PET-OMat-S (machine-learned potential) gives Sc6CuP2 (P-62m) a formation energy of -0.7 eV/atom. r²SCAN predicts that WMoRhCu (Pmmm) (using the WMoRhPt cell parameters) (remark: without LO-TO splitting) has a highest zone-center phonon frequency of 205 cm-1.